Calculated properties

crystal  space group  system  method  remark  result
amorphous indium-zinc oxide (1:3 In:Zn)  -  O atom (bonded to 3 In and 2 Zn; to 2 In and 2 Zn without the defect; 2.74 Å from the defect) at an O vacancy holding one H (charge +1; as H on metal; the missing O was bonded to 1 In and 3 Zn; nearest metals Zn at 1.7 Å, In at 2.1 Å, Zn at 2.2 Å, Zn at 2.5 Å and Zn at 3.1 Å)  r²SCAN  not checked against measurements; a learned potential made the glass; without the cell's charged background, about 0.2 eV higher per unit of positive charge; with the core hole its sign may differ  O 1s BE shift (initial state only) vs. mean O BE of the defect-free film 0.19 eV; initial-state oxygen 1s core-electron binding energy minus that of the same atom without the defect 0.30 eV
fcc Ir  Fm-3m  vanadium (V, which isn't a vacancy) on Ir's site  r²SCAN  the same calculation in PBEsol missed its lab check  relaxation volume -1.4 Å3; biaxial strain coefficient of the formation energy, (111) plane, tensile strain positive 49 meV/%; dE_f/dε (uniaxial stress ∥ [100], tensile ε > 0) 14 meV/%
amorphous InGaZnO_x (In/Ga/Zn molar ratio 2/1/1)  -  O atom (bonded to 2 In, 1 Ga and 1 Zn; to 1 In, 1 Ga and 1 Zn without the defect; 2.58 Å from the defect) at an O vacancy holding one H (charge -1; as H on metal; the missing O was bonded to 1 In and 2 Ga; nearest metals Ga at 1.9 Å, In at 2.0 Å, Ga at 2.7 Å, Zn at 3.1 Å and Zn at 3.3 Å)  LAK on r2SCAN geometries  such values missed their lab check; a learned potential made the glass; it may ionize in a larger cell; metals trap two of the electrons, and in HSE06 such forms are almost never as stable as charge +1  C_Q(¹⁷O) 2.26 MHz
initially bare Ru(0001), after adsorbing 5.3 Cl per nm²  -  reaction Cl(g) → Cl(surface), 0.76 nm² cell  r2SCAN+rVV10  this method missed its lab check  average reaction energy from zero to this coverage -4.17 eV
the gas-phase reaction MoOCl4 + SiH4 → Mo(O)HCl3 + SiH3Cl  -  -  CCSD(T)//PBE0-D3(BJ)  not checked against measurements  apparent enthalpy barrier of the single step at 298 K, relative to infinitely separated reactants 72.6 kJ mol⁻¹
Be-substituted rocksalt MgO (4 Be_Mg per 16-f.u. cell)  -  model: one quasi-random cell, film orientation: (111), biaxial strain: +1%, space group: P1  DD-PBE0 on r2SCAN+rVV10 geometries  not checked against measurements; for one orientation of the dopants  theoretical band gap 7.77 eV
bare Cu(111)  -  reaction Ru(EtCp)(NC4H4) → Ru(EtCp)* + NC4H4* (Ru(EtCp)(NC4H4) = (ethylcyclopentadienyl)(pyrrolyl)ruthenium), 0.88 nm² cell  r2SCAN+rVV10  not checked against measurements  energy change of reaction from isolated reactants to adsorbed products -1.19 eV
monoclinic HfO2  P21/c  hafnium vacancy, total magnetization (μB): 0 for q = 0, 1 for q = -1  HSE06  a lower electronic state was found; the carrier changes its orbital on the way; one vibration describes it poorly; from an extrapolated curve; such barriers missed their lab check, and real ones can be far lower  classical activation energy for electron capture at charge 0, from the CC diagram 0.04 eV
transition state in the aqueous cleavage of the Si-C bond of Si(OH)2F-CH2SiH3 (a cluster model of SiC or SiCO) by HF  -  3 further explicit waters, etchant at 1 mol/L, direct path with no adduct; at this point: Si-F forms, Si-C breaks and 3 H transfers  B3LYP-D4/C-PCM  -  Si–C_LG distance (LG: leaving group) 2.017 Å; magnitude of the imaginary wavenumber 661 cm⁻¹; silicon–fluorine separation along the forming bond 1.736 Å; attack angle relative to the bond to the leaving group 85 deg
gaseous MoO2FCl  -  name: chlorofluorodioxomolybdenum  ωB97X-D3(BJ)  -  center–ligand internuclear distance R(Mo–O) 1.657 Å; internuclear separation R(Mo–F) 1.841 Å; internuclear separation R(Mo–Cl) 2.244 Å; Cl-Mo-F bond angle 111 deg; Cl-Mo-O bond angle 109 deg; F-Mo-O bond angle 110 deg
Al2MgO4 spinel  -  hafnium-for-magnesium substitution  r2SCAN with HSE06 band edges  -  ZPL position for hole capture by a center of charge +1 5.91 eV; relaxation energy for hole capture in charge state +1 1.61 eV; average phonon energy for hole capture in charge state +1 72 meV; S (Huang–Rhys, lower bound) for h⁺ capture at q = +1 22.4; classical activation barrier to radiationless hole capture at a centre of charge +1 2.87 eV; emission linewidth at 300 K for hole capture by the +1 charge state 0.85 eV
adsorbed Ir monomer on compressively strained Ti(0001) (1.5%, biaxial)  -  -  transition-state theory on RPBE with PBEsol's prefactor  not checked against measurements  hopping rate per path in the easiest direction at 25 °C 2.6e+07 s⁻¹; hopping rate per path in the easiest direction at 100 °C 2.5e+08 s⁻¹; hopping rate per path in the easiest direction at 250 °C 3.4e+09 s⁻¹; hopping rate per path in the easiest direction at 400 °C 1.4e+10 s⁻¹
the product complex of the gas-phase ligand exchange ZnCl2 + Al(C2H5)3 → Zn(C2H5)Cl + Al(C2H5)2Cl  -  singlet  PBE0-D3(BJ)//ωB97X-D3(BJ)  not checked against measurements  ΔH(298 K) relative to separated reactants -162.4 kJ mol⁻¹
bare rutile SnO2(110)  -  reaction HfCl4 → HfCl3* + Cl* (dissociative adsorption), 1.29 nm² cell  HSE06-D3(BJ)//r2SCAN+rVV10  not checked against measurements; sensitive to the slab's thickness  ΔE_ads before reaction (negative if bound) -3.45 eV; E_rxn (product vs. separated reactants) -4.44 eV
encounter complex for gas-phase conversion of MoOCl3 and Al(CH3)3 into MoO(CH3)Cl2 and Al(CH3)2Cl by ligand exchange  -  spin multiplicity 2  ωB97M-V//ωB97X-D3(BJ)  not checked against measurements  ΔH(298 K) relative to separated reactants -98.6 kJ mol⁻¹
[Ru(H2P2O7)(H2O)5]⁺ in aqueous solution  -  octahedral, doublet, ligand bound by 1 phosphoryl O, protonated at phosphoryl O ×2; ligand, in any protonation state: pyrophosphate  ωB97M-V/SMD//B3LYP-D4 with 12 explicit outer waters  -  net IAO charge on the outer-sphere waters 0.51 e